Simulation summary

Compound	Case	Functional	Remark	ΔH(298 K) of reaction [eV]
reaction MoO2I2(g) + 1/2 chd(g) → Mo(s) + 1/3 C6H6(g) + CO2(g) + 2 HI(g)	chd: 1,3-cyclohexadiene	CCSD(T) with measured sublimation enthalpies	-	0.21
net deposition reaction RuCl4 (g) + 2⁄3 Al(CH3)3 (g) -> Ru (s) + 2⁄3 AlCl3 (g) + 2 CH3Cl (g)	-	ωB97M(2) with measured sublimation enthalpies	the same calculation in ωB97M-V missed its lab check	-4.05